- a-SiO2 with 2.1 OSiMe3/nm² and 2.1 OH/nm², C atom (in C5H9N2, which has no bond to the surface; bonded to H and 2 N) of reacted 1,3-dimethylimidazol-2-ylidene (turned into C5H9N2 (with H from the slab, with no bond to the surface)), at a coverage of 0.69/nm²: r2SCAN ΔSCF on r2SCAN+rVV10 geometries (remark: not checked against measurements; one small patch, and a learned potential made the glass; the surface is metastable, as it has a lower form; other products may be lower) ΔBE of C 1s vs. 2-fold N-coordinated C in gas-phase IMe carbene 2.23 eV, initial-state part of the C 1s shift (relative to C bonded to 2 N in gaseous IMe) 3.00 eV, final-state (screening) part of the C 1s shift (relative to C bonded to 2 N in gaseous IMe) -0.77 eV
- fluorinated monoclinic HfO2(-111) surface (18.3 F/nm²), C atom (bonded to H, O and 2 C) of intact adsorbed AlMe2(OiPr), at a coverage of 0.76/nm²: r2SCAN ΔSCF on r2SCAN+rVV10 geometries (remark: not checked against measurements; the surface is metastable, as it has a lower form; a bond of the surface opens) C 1s XPS chemical shift vs. C bonded to H, O and 2 C in gaseous dimethylaluminium isopropoxide 1.93 eV, initial-state part of the C 1s shift (relative to C bonded to H, O and 2 C in gaseous AlMe2(OiPr)) 2.85 eV, screening (final-state) part of the C 1s binding-energy shift vs. C bonded to H, O and 2 C in gas-phase dimethylaluminum isopropoxide -0.92 eV